First-principles data

Bi substituting for Ta in amorphous Ta75Si25, averaged over sites / RPBE on r²SCAN geometries (remark: not checked against measurements; a learned potential made the glass; only 1 site gave a value; sites were chosen for an easy hop of the host's atom) / barrier to jump into a neighbouring Ta vacancy: 0.16 eV / vacancy-mechanism activation energy referenced to Ta self-diffusion, ΔEm − Eb with Eb positive for attraction: -0.98 eV
Ga substituting for Ta in amorphous Ta50N32O18, averaged over sites / RPBE on r²SCAN geometries (remark: not checked against measurements; a learned potential made the glass; other atoms move most in some hops; some hops don't start from their lowest state; some hops end in hardly any well; sites were chosen for an easy hop of the host's atom) / barrier to jump into a neighbouring Ta vacancy: 0.60 eV
K substituting for Ta in amorphous Ru37Ta37N26, averaged over sites / PBEsol on r²SCAN geometries (remark: not checked against measurements; a learned potential made the glass; only 1 site gave a value; sites were chosen for an easy hop of the host's atom) / barrier to jump into a neighbouring Ta vacancy: 0.29 eV / vacancy-mechanism activation energy referenced to Ta self-diffusion, ΔEm − Eb with Eb positive for attraction: -1.13 eV
La substituting for Ta in amorphous Ta50N32O18, averaged over sites / RPBE on r²SCAN geometries (remark: not checked against measurements; a learned potential made the glass; only 2 sites gave a value; sites were chosen for an easy hop of the host's atom) / barrier to jump into a neighbouring Ta vacancy: 0.65 eV